TiPtSe₄, 2D form by GGA-PBE → formation energy -0.67 eV/atom
CdZnO2 [P1], Cm order with 58% unlike pairs by HSE06+D3(BJ) → calculated band gap 1.54 eV
orthorhombic InGaTe₂ [I222], +2% biaxial strain in the (100) plane by WC (remark: doubtful: the gap is so narrow that the bands may be crossed or inverted) → calculated band gap 0.09 eV
rhombohedral Mg₅Zn₂O₇ [R3̄m], -2.25% uniaxial strain along [11-20] by GGA-PBEsol → volume 9.3 Å³/atom
hexagonal Mn₃B₃C [P6₃/mmc] by GGA-PBE → magnetic moment 0.74 μB/atom
rhombohedral alumina (Al₂O₃) [R3m] by GGA-PBE → hole mass (harmonic mean over directions) 0.778 m_e
Mn2CoFe [P4/mmm] by TPSS → density of states within about 0.2 eV of the Fermi level 0.729 states/eV per atom, mean Fermi velocity 2.871 10⁵ m/s, spin polarisation near the Fermi level 75.88 %, largest spin moment on one atom 2.533 μB
monoclinic Al₅InN₄As₂ [Cm], -1.2% uniaxial strain along [001] by RPBE → density of states within about 0.4 eV of the Fermi level 0.044 states/eV per atom